First-principles data

Compound & System & Functional & Remark & Result \\
\hline
SiC$_2$N$_4$(100)/yttrium fluoride (010) interface & - & r²SCAN+rVV10 & - & work of separation 0.726 J/m²; shortest distance across 1.66 Å; interface dipole 1.70 eV \\
lutetium/silicon(111) Schottky contact & - & r²SCAN with HSE06 band edges & - & electron barrier 0.307 eV; hole barrier 0.812 eV \\
tantalum(110)/magnesium pyrovanadate (001) interface & - & r²SCAN+rVV10 & - & shortest distance across 2.04 Å; interface dipole 0.699 eV \\
Heusler ScCu$_2$In & partner: Al(001), face: (1 1 0) & a learned potential, on a structure that it relaxed and DFT didn't & - & work of adhesion to Al(001) by a learned potential, on a structure that it relaxed and DFT didn't 2.45 J/m² \\
P-3m1 ZrSe2(0001) on Fm-3m Na2S(111) & - & r²SCAN+rVV10 with HSE06 band edges & - & valence offset (film less substrate) -0.404 eV; conduction offset (film less substrate) -3.14 eV \\
copper(110)/magnesium phosphide (110) interface & - & r²SCAN+rVV10 & this method failed a lab check: work of separation & work of separation 1.81 J/m² \\
calcium metaantimonate (10-11)/InGaN$_2$(010) [wurtzite (10-10)] interface, fit 3 & - & r²SCAN+rVV10 & - & work of separation 1.35 J/m²; shortest distance across 2.07 Å; interface dipole 0.664 eV \\
I4/mmm In(101) on Pm-3m SrTl(100), fit 4 & - & r²SCAN+rVV10 & - & work of separation 1.33 J/m²; shortest distance across 3.35 Å; contact potential 1.32 eV \\